Compound  Symmetry  Case  Functional  Remark  Ionization potential [eV]
PdSeO3  -  neutral Pd-on-Se antisite in a sheet, 40-atom cell  PBEsol  doubtful  5.24
hexagonal YH$_3$O$_3$  -  (0001) slab, thickness t = 5.2 Å  SCAN  -  5.76
Y$_4$N$_2$Te$_3$  C2/m, no. 12  (010) slab, thickness t = 6.1 Å  HSE06  -  4.27
MgSbSe$_2$Br  C2/m, no. 12  (100) slab, thickness t = 13.0 Å  TASK  -  5.67
AgZnAsO$_4$  I-4, no. 82  (100) slab, thickness t = 5.0 Å  r2SCAN+rVV10  -  6.67
ordered ZnS$_{0.5}$Te$_{0.5}$  R3m, no. 160  (11-20) slab, thickness t = 4.0 Å  LDA  -  5.96
IrSb2  P21/c  (010) surface, 13.1 Å film  HSE12  -  5.01
Ba$_2$Sr$_2$P$_2$O  I4/mmm, no. 139  (100) slab, thickness t = 12.1 Å  HSE06  -  2.43
BSe  Fmm2, no. 42  nanosheet, 3L  LDA  -  5.51
Ba$_2$AuP  R-3m, no. 166  (11-20) slab, thickness t = 4.6 Å  r2SCAN+D3(BJ)  -  3.23
Bi2Sb2STe5  Cm  sheet, 2 layers  SCAN  -  5.06
SnGe$_2$  Imma, no. 74  (001) slab, film thickness: 9.0 Å, termination: H  PBEsol  -  4.22